Simulation summary

r²SCAN+rVV10 predicts that SrO-ended tetragonal SrTiO$_{3}$(001) after HCl adsorption at 5.0 per nm² on the bare surface (1.21 nm² cell) (remark: a rebuilt layer, which a real surface needn't reach) has a mean Bader charge of lifted surface Sr bonded to 4 Cl from the added atoms, before modification of 1.61 e, a Bader charge after modification (mean), lifted surface Sr bonded to 4 added Cl of 1.62 e, a mean intact Sr–O back-bond length prior to modification for a raised surface Sr atom that binds 4 added Cl of 2.754 Å and a ⟨d(Sr–O)⟩ after modification (unbroken back bonds, lifted surface Sr bound to 4 added Cl) of 2.447 Å.
r²SCAN molecular dynamics predicts that the recoil ejection of SiH from the surface of Si(100)-(2×1), with one H on each dimer atom (kick 50° from the outward normal at a random open azimuth to the group SiH as a whole, which has 3 Si-Si bonds to the surface and whose Si lies 1.39 Å below the highest atom, 1.18 nm² cell at 0 K, one trajectory after a recoil of 10.14 eV, the departing fragment being the kicked atoms with any ligands that hung on them, less any that have broken away) has a peak retarding force on the leaving fragment of 2.76 eV/Å and an elevation gain of the outgoing fragment where the pull-back force peaks of 0.95 Å.
r²SCAN gives In substituting for Al near the a-Al$_{2}$O$_{3}$/a-InGaZn$_{4}$O$_{7}$ interface (0.9 Å into the amorphous Al2O3 from interface 2, at a site bonded to 5 O, Fermi level at the VBM of amorphous InGaZn4O7, against tetragonal In and fcc Al) (remark: one site in one model; not checked against measurements) a defect formation energy in charge state 0 of 4.25 eV.
HSE06 gives Os on Sn's site in rutile SnO2 (P42/mnm) (in its lowest form at each charge) (remark: not checked against measurements) a relaxation volume at charge +2, Fermi level at the top of the valence band of -5.1 Å3, a V$_{rel}$ (q = +2, E$_{F}$ = CBM) of 12.5 Å3, a change in formation energy per unit tensile biaxial strain in the (001) plane for charge state +2 with the Fermi level at the valence band maximum of 144 meV/% and a slope of defect formation energy vs. tensile strain, uniaxial stress along [100], charge +2, Fermi level at the valence band edge of 30 meV/%.
ωB97M-V/C-PCM//B3LYP-D4 gives the rupture of the Si–N linkage of Si(NHSiH$_{3}$)$_{2}$F-NHSiH$_{3}$, a molecular model of silicon nitride, by HF together with H$_{3}$PO$_{4}$ in aqueous medium (3 further explicit waters, etchant at 1 mol/L, its parts already together, associative path) (remark: this method missed its lab check; in ωB97M-V/SMD it lies below a neighboring minimum, so is no barrier from that side) a Gibbs free energy change at 25 °C from the separated reactants to transition state 4 (in which 2 H transfers occur) of -4.9 kJ/mol.
r²SCAN+rVV10 gives the band of the O-H stretch of weakly hydrogen-bonded OH bonded to Si (one mode per cell) at the reacting site after the step O-HfCl3* + MeNH2 → O-HfCl2(NHMe)* + HCl (earlier: HfCl4 binds at O-H and loses Cl as HCl) on hydroxylated (101) face of α-cristobalite SiO$_{2}$ with 4.9 OH nm⁻² present as single silanols (1.6 nm² cell) (remark: such values missed their lab check in r2SCAN+rVV10; the product may have lower forms) a harm. freq. of 3794 cm⁻¹ and a harmonic frequency of the deuterated isotopologue (D replacing H) of 2764 cm⁻¹.
r²SCAN+rVV10 gives the etch step (*N)2(*NH)SiCl + HCl(g) → (*N)(*NH)SiCl2 + *NH (HCl breaking the Si-N back bond (to *N)) on β-Si$_{3}$N$_{4}$(0001) slab covered with 6.0 Cl/nm² and 6.0 NH/nm² (1.50 nm² cell) (remark: not checked against measurements; the product is barely a minimum) a ΔE$_{rxn}$ from isolated reactants to product of 2.56 eV.
transition-state theory on PBEsol with r²SCAN+rVV10's prefactor predicts that a single Co adatom on Mo(110) with Mg in a quarter of its top layer (remark: not checked against measurements; functionals disagree on its spin; the added element's arrangement is assumed) has a surface-diffusion hop rate per path, lowest-barrier direction, 25 °C of 2.3e-10 s⁻¹, a surface-diffusion hop rate per path, lowest-barrier direction, 100 °C of 7.9e-06 s⁻¹, a surface-diffusion hop rate per path, lowest-barrier direction, 250 °C of 1.1 s⁻¹ and a surface-diffusion hop rate per path, lowest-barrier direction, 400 °C of 820 s⁻¹.